With CCSD(T)//ωB97X-D3(BJ), we obtain for dissociative electron capture by gaseous HfCl(OH)₃ to form the HfCl(OH)₂⁻ anion and neutral OH (remark: not checked against measurements) a thermochemical threshold E_th(0 K) of 4.85 eV.
With transition-state theory on rev-vdW-DF2//r2SCAN+rVV10, we obtain for the reaction O-GaMe2* + H2O → O-GaMe(OH)* + CH4 (co-reactant's ligand exchange; following O-H* + GaMe3 → O-GaMe2* + CH4; the grafted Ga is bonded to one O and one OH of the surface) on hydroxylated rutile SnO₂(110) with 4.7 terminal OH and 4.7 bridging OH per nm² (A = 1.29 nm² per surface cell) (remark: r2SCAN+rVV10 missed its lab check on barriers; sensitive to the slab's thickness) a log10 of the reaction rate per free site in s⁻¹ from the gas at 1 Torr and 100 °C of -3.2, a log10 of the reaction rate per free site in s⁻¹ from the gas at 1 Torr and 200 °C of -1.9, a log10 of the reaction rate per free site in s⁻¹ from the gas at 1 Torr and 300 °C of -1.1, a log10 of the reaction rate per free site in s⁻¹ from the gas at 1 Torr and 400 °C of -0.5, a log10 of the rate coefficient in s⁻¹ for crossing the barrier out of the adsorbed state at 100 °C of -2.0 and a log10 of the rate coefficient in s⁻¹ for crossing the barrier out of the adsorbed state at 200 °C of 1.3.
With HSE, we obtain for interstitial P in α-Si3N4 in P31c (with the pure elements as reservoirs) (remark: a lower state may be missing; not checked against measurements) a formation energy (E_F = E_g/2) of 5.29 eV, an energetically most favorable charge state, Fermi level halfway between VBM and CBM of 0.00 e, an E_f(q = +3, E_F = E_VBM) of 0.16 eV, an E_f(q = +2, E_F = E_VBM) of 0.93 eV, an E_f(q = +1, E_F = E_VBM) of 2.74 eV and an E_f(q = 0, E_F = E_VBM) of 5.29 eV.
Calculations on polar orthorhombic (Pca21) Hf₀.₅Zr₀.₅O₂ with Ti on 12.5% of the cation sites (fully relaxed, one Hf₁₄Zr₁₄Ti₄O₆₄ special quasirandom structure (SQS), single-domain, x_1 along the long axis and x_3 along P, with P referenced to fluorite) with HSE (remark: not checked against measurements; uncertain, as one strain is very soft; functionals disagree widely) yield a piezoelectric strain coefficient d33 of -7.6 pm/V.
Calculations on gaseous GeMe3(OtBu) with PBE0-D3(BJ) yield a shortest centre–ligand Ge–C bond length of 1.937 Å, a longest Ge–C coordination distance at the Ge center of 1.948 Å, a central-atom-to-ligand Ge-O distance of 1.789 Å, an intrinsic atomic orbital partial charge on the central germanium of 1.20 e and a QTAIM charge on the central Ge of 1.83 e.
Calculations on splitting of chemisorbed CCCC(CF₂)O into adsorbed CCCC(CF)O and a fluorine adatom on Al-terminated θ-CuAl₂(001) with r2SCAN+rVV10//rev-vdW-DF2 (remark: not checked against measurements; the surface itself rearranges) yield a ΔE of reaction with adsorbates at infinite separation of -1.83 eV.
With ωB97M-V//PBE0-D3(BJ), we obtain for gaseous [MoI5]2 (remark: spin-contaminated; a ground state's spin is unsure) an electronic ground-state spin multiplicity of 3.
Calculations on Cu_{Si} in 4H-SiC (4H polytype, charge 0, spin 3/2, on the hexagonal site of Si, about C3v symmetry, nucleus: C with 3 Si at 1.86 to 1.87 Å and 1 Cu at 2.01 Å, 2.01 Å from the atom with the most spin, mean of 3 alike) with PBEsol on HSE06 geometries yield an isotropic ¹³C hyperfine coupling constant of 12.6 MHz, a ¹³C anisotropic hyperfine parameter b (A∥ = a + 2b) of 9.20 MHz and a Voronoi atomic spin population ρ of 0.350 electrons.
Calculations on InGaZnO4 (R3m) with Nb on 25% of the In sites (3.1×10²¹ cm⁻³) (crystal with Ga and Zn in separate layers, periodic array of neutral dopants, at the undoped r2SCAN lattice, site symmetry 3m, no spin-orbit coupling) with LAK on r2SCAN geometries (remark: not checked against measurements; another form is close in energy, and other methods may prefer it; its carriers are neither clearly free nor bound) yield a ΔE_V on doping (host-core aligned) of 0.011 eV, a spectral weight P_Km(k) of the valence band edge state of 98 %, an atom-projected weight of Nb at the valence band edge E_V of 0.1 % and an exchange splitting of the valence band maximum (minority minus majority spin) of 0.004 eV.
Calculations on a full inhibitor layer of butanal (bound by butanal → C4H7O* + ½ H2) on pristine W(110) (surface cell area 1.48 nm², 4.0 molecules nm⁻²) with rev-vdW-DF2//r2SCAN+rVV10 (remark: r2SCAN+rVV10 missed its lab check on layers' densities and losses) yield a mean ΔE_rxn per molecule of -1.88 eV and a ΔE for re-adding the most weakly bound molecule to the layer of -1.69 eV.
With transition-state theory on r2SCAN+rVV10, we obtain for the reaction MoCl5 → MoCl4* + Cl* at a full inhibitor layer of (dimethylamino)trimethylsilane (bound by SiMe3(NMe2) → SiC4H12N* + CH3*; 0.9 per nm²) on bare a-Al₂O₃ (1.11 nm² surface unit cell, gas-phase pressure of 10 Pa) (remark: not checked against measurements; an unconfirmed saddle; one patch of a glass that a learned potential made; with estimated vibrations) an Arrhenius activation energy referenced to the adsorbed state at 400 °C of 0.47 eV, a log10 of the frequency factor for reaction of the adsorbed molecule in s⁻¹ at 400 °C of 13.2, a log10 k_fwd (k_fwd in s⁻¹, adsorbed reactant) at 400 °C of 9.7, a base-10 logarithm of the reverse rate coefficient in s⁻¹ at 400 °C of 8.0 and a log10 of forward reaction events per site per second at 400 °C, disregarding the reverse reaction of 4.1.
Calculations on a Ga atom (neighbours O at 1.84, 1.87, 1.91, 2.05 and 2.08 Å; nearest metal Ga at 2.97 Å; 3.73 Å from the defect) at an O vacancy (charge +1; the missing O was bonded to 3 Ga; nearest metals Ga at 1.7 Å, Ga at 1.7 Å, Ga at 1.8 Å, Ga at 3.7 Å and Ga at 3.7 Å) in glassy Ga₂O₃ with r²SCAN (remark: a learned potential made the glass; this form is never the stable one in HSE06) yield an integrated s spin density within the atom's PAW sphere of 0.003 electrons, a p-electron spin moment of the atom within its PAW sphere of 0.004 electrons and a spin-up minus spin-down d occupation in the atom's PAW sphere of 0.003 electrons.